When AlGaN2 in Cm is calculated with DFT-PBE, the theoretical energy gap is 2.87 eV.
When a neutral O interstitial in tetragonal silver oxide Ag2O in P42/nnm, no. 134 (under +1.5% of biaxial strain in the (001) plane, 24-atom cell) is calculated with DFT-PBEsol, the displacement d_max of the most displaced host atom is 0.468 Å.
We ran r²SCAN+D4 on trigonal magnesium cadmium zinc oxide MgCd2Zn3O6 in P31m, no. 157 and found that its mean atomic volume is 13.1 Å³ per atom.
When monoclinic Mn2BiSbSe4I2 in Cm, no. 8 is calculated with DFT (LDA), the electron effective mass is 0.35 m_0.
When the (100) surface of SrCu2O3 in Cmmm (8.0 Å film) is calculated with DFT-PBE, the ionisation energy is 4.26 eV.
We ran PBE+D4 on the (010) surface of Ga3PAs2 in Imm2 (18.0 Å film) and found that its ionisation energy is 4.97 eV.
When monoclinic Ni-Cu compound NiCu4 in C2/m, no. 12 is calculated with MACE-MPA-0 (machine-learned potential), the min. optical phonon freq. at Γ (imag. as negative) is 128.4 cm^-1.
We ran PET-OMat-S+D3(BJ) (machine-learned potential) on a neutral Se-on-W antisite defect (next to 3 S and 3 Se) in trigonal ordered WS1.5Se0.5 in P3m1, no. 156 (24-atom cell, from the pure elements) and found that its defect formation enthalpy ΔH_f is 5.16 eV.